Calculated properties

Compound, Space group, Case, Method, Remark, Elastic Debye temperature [K]
TiNbSb, I4mm, -, HSE06, -, 422.2
IrBiTe, Pmn2_1, -, PBEsol, -, 254.0
CrMoPt6, P-6m2, -, PBEsol, -, 305.0
AuScO2, R-3m, -, r²SCAN, -, 324.4
HfCo3, Pm-3m, -, PBEsol, -, 382.0
PtCu5, P2/m, -, vdW-DF2, -, 262.0
Cd3Se2Te, P-3m1, -, r2SCAN+rVV10, -, 235.2
Ta2Au, C2/m, -, r²SCAN, -, 243.9
MgNa2SnTe4, I-4, -, HSE06, doubtful: it relaxed to a cell whose proportions differ from the given one's by over 8%, 125.5
Ag2AuGaF6, C2/m, -, r²SCAN, -, 220.5
SrLiSb, P6_3/mmc, -, WC, -, 288.0
La2LuSn2, Immm, lattice parameters set to La2ScSn2 values, r²SCAN, -, 241.6
SiGe, P6_3mc, -, PBEsol, -, 452.4
LaPd3Ge, Imma, -, r²SCAN, -, 221.7
Mg2ZrSiO6, R3, -, PBEsol, -, 776.8
Lu3In5, Cmmm, -, PBEsol, -, 216.9